[rigid-ion Morse (force field)] trigonal MgZn3O4 (P3m1, trigonal), +3% equibiaxial strain in (0001), other strain components zero: strain energy per atom = 20.15 meV/atom, average in-plane normal stress (+ tensile, − compressive) = 8.520 GPa
[PET-OMat-S (machine-learned potential)] rhombohedral Ba2CuO2Cl (R-3m, rhombohedral), +2% equibiaxial strain in (0001), other strain components zero: strain energy per atom = 6.392 meV/atom, average in-plane normal stress (+ tensile, − compressive) = 1.881 GPa
[PBEsol] Sr2ZnTeO6 (C2/m), +0.75% biaxial strain in the (001) plane: strain energy per atom = 0.926 meV/atom, average in-plane normal stress (+ tensile, − compressive) = 1.805 GPa
[SevenNet-0+D3(BJ) (machine-learned potential)] orthorhombic ZrSi2O6 (C222, orthorhombic), +3.6% equibiaxial strain in (001), other strain components zero: strain energy per atom = 29.83 meV/atom, average in-plane normal stress (+ tensile, − compressive) = 7.330 GPa
[PBE] trigonal La2Y2Lu2O9 (P3m1, trigonal), ε_[0001] = +2.4%, uniaxial: strain energy per atom = 2.879 meV/atom, uniaxial stress σ (positive in tension) = 2.667 GPa
[MACE-MPA-0 (machine-learned potential)] rock-salt lead selenide (Fm-3m, cubic), under biaxial strain of -1% in the (111) plane: strain energy per atom = 1.139 meV/atom, average in-plane normal stress (+ tensile, − compressive) = -0.605 GPa
[GFN1-xTB (tight binding)] monoclinic Co2PtNiSi4 (Pm, monoclinic), +2% equibiaxial strain in (010), other strain components zero (remark: doubtful: it relaxed to a cell whose proportions differ from the given one's by over 8%): strain energy per atom = 10.88 meV/atom, average in-plane normal stress (+ tensile, − compressive) = 6.031 GPa
[PET-MAD-S 1.6 (machine-learned potential)] Cs2AgBiBr6 (Fm-3m), -1.6% biaxial strain in the (001) plane: strain energy per atom = 2.682 meV/atom, average in-plane normal stress (+ tensile, − compressive) = -0.794 GPa